Calculated properties

DFT (PBEsol) run on LiPd2H2 (space group I4/mmm) finished: logarithmic mean energy of the phonons that couple = 35.3 meV, London penetration depth without defects = 42 nm, coherence length without defects = 4967 nm, spread of the superconducting gap over the Fermi surface = 160 %, product of λ and the phonons' mean square energy = 1506 meV²
DFT (PBEsol) run on HfBeB (space group P-6m2, #187) finished: logarithmic mean energy of the phonons that couple = 32.4 meV, London penetration depth without defects = 40 nm, coherence length without defects = 2756 nm, product of λ and the phonons' mean square energy = 842 meV²
DFT (PBEsol) run on Y4MgAg3 (space group Im-3m, #229) finished: logarithmic mean energy of the phonons that couple = 9.7 meV, London penetration depth without defects = 80 nm, coherence length without defects = 1179 nm, product of λ and the phonons' mean square energy = 69 meV²
DFT (PBEsol) run on La2Te (space group I4/mmm) finished: logarithmic mean energy of the phonons that couple = 9.7 meV, London penetration depth without defects = 72 nm, coherence length without defects = 160 nm, spread of the superconducting gap over the Fermi surface = 125 %, product of λ and the phonons' mean square energy = 73 meV²
DFT (PBEsol) run on Mo5Re3 (space group P-4m2, #115) finished: logarithmic mean energy of the phonons that couple = 17.2 meV, London penetration depth without defects = 59 nm, coherence length without defects = 13 nm, spread of the superconducting gap over the Fermi surface = 32 %, product of λ and the phonons' mean square energy = 445 meV²
DFT (PBEsol) run on NaBe2As2 (space group P-3m1, #164) finished: logarithmic mean energy of the phonons that couple = 9.1 meV, London penetration depth without defects = 60 nm, coherence length without defects = 398 nm, spread of the superconducting gap over the Fermi surface = 42 %, product of λ and the phonons' mean square energy = 363 meV²
DFT (PBEsol) run on SrPd2Cd2 (space group I4/mmm) finished: logarithmic mean energy of the phonons that couple = 9.0 meV, product of λ and the phonons' mean square energy = 27 meV²
DFT (PBEsol) run on BaMgSiH (space group P4/nmm, #129) finished: logarithmic mean energy of the phonons that couple = 16.9 meV, London penetration depth without defects = 76 nm, coherence length without defects = 343 nm, spread of the superconducting gap over the Fermi surface = 74 %, product of λ and the phonons' mean square energy = 493 meV²
DFT (PBEsol) run on LaTh2 (space group Immm, #71) finished: logarithmic mean energy of the phonons that couple = 8.4 meV, London penetration depth without defects = 41 nm, coherence length without defects = 88 nm, spread of the superconducting gap over the Fermi surface = 23 %, product of λ and the phonons' mean square energy = 74 meV²
DFT (PBEsol) run on LiZrOsSn (space group F-43m, #216) finished: logarithmic mean energy of the phonons that couple = 16.2 meV, London penetration depth without defects = 61 nm, coherence length without defects = 56 nm, spread of the superconducting gap over the Fermi surface = 26 %, product of λ and the phonons' mean square energy = 261 meV²
DFT (PBEsol) run on YThH6 (space group Pm-3, #200) finished: logarithmic mean energy of the phonons that couple = 43.6 meV, product of λ and the phonons' mean square energy = 2020 meV²
DFT (PBEsol) run on La2GaAl2Sn (space group Imm2, #44) finished: logarithmic mean energy of the phonons that couple = 10.9 meV, London penetration depth without defects = 78 nm, coherence length without defects = 1341 nm, product of λ and the phonons' mean square energy = 86 meV²
DFT (PBEsol) run on MgTiRh2 (space group Fm-3m, #225) finished: logarithmic mean energy of the phonons that couple = 18.9 meV, product of λ and the phonons' mean square energy = 35 meV²
DFT (PBEsol) run on Ac3Ir (space group P-3m1, #164) finished: logarithmic mean energy of the phonons that couple = 4.8 meV, London penetration depth without defects = 91 nm, coherence length without defects = 351 nm, spread of the superconducting gap over the Fermi surface = 92 %, product of λ and the phonons' mean square energy = 21 meV²
DFT (PBEsol) run on BaInSn3 (space group I4mm) finished: logarithmic mean energy of the phonons that couple = 5.2 meV, London penetration depth without defects = 49 nm, coherence length without defects = 469 nm, spread of the superconducting gap over the Fermi surface = 47 %, product of λ and the phonons' mean square energy = 47 meV²
DFT (PBEsol) run on CoAl2 (space group Fm-3m) finished: logarithmic mean energy of the phonons that couple = 20.1 meV, London penetration depth without defects = 36 nm, coherence length without defects = 2845 nm, product of λ and the phonons' mean square energy = 222 meV², depairing current density without defects = 3 MA/cm²
DFT (PBEsol) run on YIn3Te4 (space group Pm-3m, #221) finished: logarithmic mean energy of the phonons that couple = 7.4 meV, London penetration depth without defects = 61 nm, coherence length without defects = 606 nm, spread of the superconducting gap over the Fermi surface = 38 %, product of λ and the phonons' mean square energy = 48 meV²
DFT (PBEsol) run on Ba2Bi (space group I4/mmm) finished: logarithmic mean energy of the phonons that couple = 5.6 meV, London penetration depth without defects = 122 nm, coherence length without defects = 632 nm, product of λ and the phonons' mean square energy = 20 meV²
DFT (PBEsol) run on PdAgH2 (space group R-3m) finished: logarithmic mean energy of the phonons that couple = 20.6 meV, London penetration depth without defects = 39 nm, coherence length without defects = 1877 nm, product of λ and the phonons' mean square energy = 2169 meV²
DFT (PBEsol) run on La4Th (space group I4/m) finished: logarithmic mean energy of the phonons that couple = 7.1 meV, London penetration depth without defects = 66 nm, coherence length without defects = 16 nm, spread of the superconducting gap over the Fermi surface = 10 %, product of λ and the phonons' mean square energy = 101 meV²
DFT (PBEsol) run on Lu2IrPt (space group Fm-3m, #225) finished: logarithmic mean energy of the phonons that couple = 7.7 meV, product of λ and the phonons' mean square energy = 25 meV²
DFT (PBEsol) run on YRu (space group Pm-3m, #221) finished: logarithmic mean energy of the phonons that couple = 13.9 meV, product of λ and the phonons' mean square energy = 63 meV²
DFT (PBEsol) run on NiAs-type PtBi finished: logarithmic mean energy of the phonons that couple = 7.9 meV, London penetration depth without defects = 34 nm, coherence length without defects = 1720 nm, product of λ and the phonons' mean square energy = 42 meV²
DFT (PBEsol) run on Ba2BeSi3 (space group Imm2, #44) finished: logarithmic mean energy of the phonons that couple = 15.9 meV, London penetration depth without defects = 76 nm, coherence length without defects = 1002 nm, product of λ and the phonons' mean square energy = 203 meV²
DFT (PBEsol) run on NiAs-type TiAs finished: logarithmic mean energy of the phonons that couple = 19.9 meV, product of λ and the phonons' mean square energy = 197 meV², thermodynamic critical field at 0 K = 0 mT
DFT (PBEsol) run on SrHg2 (space group Imma, #74) finished: logarithmic mean energy of the phonons that couple = 5.4 meV, London penetration depth without defects = 65 nm, coherence length without defects = 842 nm, product of λ and the phonons' mean square energy = 27 meV²
DFT (PBEsol) run on LiYCSe (space group C2/m, #12) finished: logarithmic mean energy of the phonons that couple = 20.8 meV, London penetration depth without defects = 84 nm, coherence length without defects = 63 nm, spread of the superconducting gap over the Fermi surface = 39 %, product of λ and the phonons' mean square energy = 1237 meV²
DFT (PBEsol) run on Li2CdTl (space group Fm-3m, #225) finished: logarithmic mean energy of the phonons that couple = 8.7 meV, London penetration depth without defects = 32 nm, coherence length without defects = 989 nm, spread of the superconducting gap over the Fermi surface = 22 %, product of λ and the phonons' mean square energy = 162 meV²
DFT (PBEsol) run on Li2NbAgB4 (space group P-6m2, #187) finished: logarithmic mean energy of the phonons that couple = 24.6 meV, product of λ and the phonons' mean square energy = 579 meV²
DFT (PBEsol) run on BaRh2Ge2 (space group I4/mmm, #139) finished: logarithmic mean energy of the phonons that couple = 13.1 meV, product of λ and the phonons' mean square energy = 51 meV²
DFT (PBEsol) run on La5AcIn2 (space group P4/mmm, #123) finished: logarithmic mean energy of the phonons that couple = 7.0 meV, London penetration depth without defects = 80 nm, coherence length without defects = 16 nm, spread of the superconducting gap over the Fermi surface = 22 %, product of λ and the phonons' mean square energy = 94 meV², depairing current density without defects = 102 MA/cm²
DFT (PBEsol) run on ThRhP (space group I41md) finished: logarithmic mean energy of the phonons that couple = 10.4 meV, London penetration depth without defects = 85 nm, coherence length without defects = 53 nm, spread of the superconducting gap over the Fermi surface = 62 %, product of λ and the phonons' mean square energy = 167 meV², thermodynamic critical field at 0 K = 55 mT